Calculated properties

Compound, Space group, Case, measured, Functional, Remark, Result
hexagonal EuPt, P6₃/mmc, -, -, DFT (PBEsol), -, longitudinal speed of sound in a polycrystal 3.196 km/s; transverse speed of sound in a polycrystal 1.584 km/s; elastic Debye temperature 182.0 K
PtPdCdIn, Pmmm, -, -, RPA@r²SCAN, -, energy of formation -0.52 eV per atom
monoclinic MoAu₃Ni, C2/c, -, -, DFT (r2SCAN), -, volume 15.7 Å³ per atom
HMnOI, Cmc21, -, -, hybrid DFT (HSE06), -, theoretical band gap 2.30 eV
tetragonal Mg₃Au₄Ga, P4/mmm, -, -, DFT (PBEsol), -, density of states within about 0.2 eV of the Fermi level 0.281 states/eV per atom
orthorhombic Lu₂O₃, Cmcm, -1% biaxial strain in the (010) plane, unstrained Lu2O3 (Ia-3): density 9.42 g/cm³ (theoretical density), DFT (r2SCAN), -, lattice constant a 3.142 Å; lattice constant b 10.56 Å; lattice constant c 7.518 Å; density 10.59 g/cm³; mean distance to the nearest neighbour 2.198 Å; shortest distance from Lu to its first shell of neighbours 2.167 Å
cubic Fe₃As, Pm3̄n, -, -, MS-PBEl, -, volume 12.1 Å³ per atom
ZrTiGe2O8, I-4, "+2.4% biaxial strain in the (001) plane, other dimensions held", -, DFT (r2SCAN), doubtful, mean electron mass 8.35 electron masses
monoclinic FeGaI₆, Cm, at 0.5 GPa, -, DFT (LDA), -, theoretical band gap 0.31 eV
monoclinic SrCr₂O₅, P2₁/m, -, -, DFT (PBEsol), -, mean distance from the Cr site to its first shell of neighbours 1.669 Å
orthorhombic Cu₄Mg₂SiGeS₈, Amm2, -, -, DFT (r2SCAN), -, energy of formation -0.80 eV per atom
monoclinic MgBi₂O₆, C2/m, -, -, DFT (r2SCAN), -, mean distance from the Bi site to its 5 nearest neighbours 2.087 Å
rhombohedral AuInO₂, R3̄m, -, -, SevenNet-l3i5 (machine-learned potential), -, elastic Debye temperature 247.3 K
monoclinic HfZr₃Se₁₂, Cm, "+3% uniaxial strain along [010], other dimensions held", -, r²SCAN+D3(BJ), -, mean electron mass 0.43 electron masses
rhombohedral In₂Tl₂Al₃Bi₇, R3m, -, -, TM, -, theoretical band gap 0.00 eV
Mg2Hg3SeSTe3, C2221, on the lattice of Mg2Cd3SeSTe3, -, GW (G0W0@r²SCAN), -, theoretical smallest direct gap 1.026 eV